Computed values

gamma-InSe in #160, neutral vacant Se site (Va$_{Se}$) (site 2 of 2), supercell of 28 atoms by PBE+D3(BJ) -> calculated maximum bandgap in the neighbourhood of the Fermi energy 0.593 eV, calculated energy of the lowest unoccupied state relative to the highest occupied state 0.593 eV [measured: undoped InSe (γ, R3m): band gap 1.29 eV]
ZrPCl in #156, O at the Cl position (O$_{Cl}$), +2.4% biaxial strain in the (0001) plane, 1/9 doping by DFT-LDA -> calculated maximum bandgap in the neighbourhood of the Fermi energy 1.507 eV, calculated energy of the lowest unoccupied state relative to the highest occupied state 0.000 eV
marcasite-type RuP2 in Pnnm, Co substituting for Ru, 25% Co by HSE06 hybrid DFT -> calculated maximum bandgap in the neighbourhood of the Fermi energy 0.480 eV, calculated energy of the lowest unoccupied state relative to the highest occupied state 0.480 eV, net spin magnetisation per cell 1 μ_B, highest spin moment of any atom 0.996 μ_B [measured: undoped RuP2 (Pnnm): optical gap 0.8 eV (300 K, direct)]
MgZn$_{7}$O$_{8}$ in #38 by HSE06 hybrid DFT -> calculated maximum bandgap in the neighbourhood of the Fermi energy 2.674 eV, calculated energy of the lowest unoccupied state relative to the highest occupied state 2.674 eV
Mo$_{2}$SSe$_{3}$ in #156 by r2SCAN meta-GGA -> calculated maximum bandgap in the neighbourhood of the Fermi energy 0.850 eV, calculated energy of the lowest unoccupied state relative to the highest occupied state 0.850 eV
Mg$_{2}$SnSiO$_{6}$ in #146, neutral Si on the Mg site (Si$_{Mg}$) (site 2 of 2), supercell of 40 atoms by DFT (PBEsol) -> calculated maximum bandgap in the neighbourhood of the Fermi energy 2.058 eV, calculated energy of the lowest unoccupied state relative to the highest occupied state 1.240 eV
Pb$_{5}$SnS$_{4}$Se$_{2}$ in #2 by HSE06@PBE -> calculated maximum bandgap in the neighbourhood of the Fermi energy 0.641 eV, calculated energy of the lowest unoccupied state relative to the highest occupied state 0.641 eV
ZnAl$_{2}$O$_{4}$ spinel by r²SCAN+rVV10 -> calculated maximum bandgap in the neighbourhood of the Fermi energy 4.726 eV, calculated energy of the lowest unoccupied state relative to the highest occupied state 4.726 eV
ZrHfO$_{4}$ in #115 by DFT (PBEsol) -> calculated maximum bandgap in the neighbourhood of the Fermi energy 4.180 eV, calculated energy of the lowest unoccupied state relative to the highest occupied state 4.180 eV
In$_{6}$TeSe$_{3}$S$_{2}$, P at the S position (P$_{S}$) in a sheet, substituted fraction x = 1/6 by HSE06@PBE -> calculated maximum bandgap in the neighbourhood of the Fermi energy 1.299 eV, calculated energy of the lowest unoccupied state relative to the highest occupied state 0.710 eV, net spin magnetisation per cell 1 μ_B, highest spin moment of any atom 0.180 μ_B
HfSnO$_{4}$ in #113, neutral vacant Sn site (Va$_{Sn}$), supercell of 48 atoms by r2SCAN meta-GGA -> calculated maximum bandgap in the neighbourhood of the Fermi energy 3.129 eV, calculated energy of the lowest unoccupied state relative to the highest occupied state 0.000 eV
BiSbSeTe$_{2}$, free-standing 2D crystal by HSE06 hybrid DFT -> calculated maximum bandgap in the neighbourhood of the Fermi energy 1.095 eV, calculated energy of the lowest unoccupied state relative to the highest occupied state 1.095 eV